PBEsol+DMFT run on SnTi2O in Cmmm, #65 finished: maximum dynamically screened moment of a d shell in the paramagnetic state = 0.087 μB, max. instantaneous d moment = 1.597 μB, quasi-particle mass in units of the bare band mass = 1.236
PBEsol+DMFT run on Ir2NiAu2 in R-3m, #166, with the lattice vectors of Ir2Cu2Ni finished: maximum dynamically screened moment of a d shell in the paramagnetic state = 0.202 μB, max. instantaneous d moment = 0.982 μB, quasi-particle mass in units of the bare band mass = 1.325
PBEsol+DMFT run on LiRhIn2 in Fm-3m, #225 finished: maximum dynamically screened moment of a d shell in the paramagnetic state = 0.029 μB, max. instantaneous d moment = 1.103 μB, quasi-particle mass in units of the bare band mass = 1.055
PBEsol+DMFT run on IrRu in I41/amd, #141 finished: maximum dynamically screened moment of a d shell in the paramagnetic state = 0.118 μB, max. instantaneous d moment = 1.574 μB, quasi-particle mass in units of the bare band mass = 1.116
PBEsol+DMFT run on LiRuBi2O6 in R3 (remark: not the ground state) finished: maximum dynamically screened moment of a d shell in the paramagnetic state = 2.286 μB, max. instantaneous d moment = 2.609 μB
PBEsol+DMFT run on PtPd3Mn4 in I4/mmm, #139, uniaxially strained by -2.4% along [100] finished: maximum dynamically screened moment of a d shell in the paramagnetic state = 3.948 μB, max. instantaneous d moment = 4.038 μB
PBEsol+DMFT run on Hf3NbCN3 in Pmm2, #25 finished: maximum dynamically screened moment of a d shell in the paramagnetic state = 0.104 μB, max. instantaneous d moment = 1.635 μB, quasi-particle mass in units of the bare band mass = 1.047
PBEsol+DMFT run on Hf3Mo2Pd in P4/mmm, on the lattice of Nb3Mo2Pd finished: maximum dynamically screened moment of a d shell in the paramagnetic state = 0.160 μB, max. instantaneous d moment = 1.737 μB, quasi-particle mass in units of the bare band mass = 1.098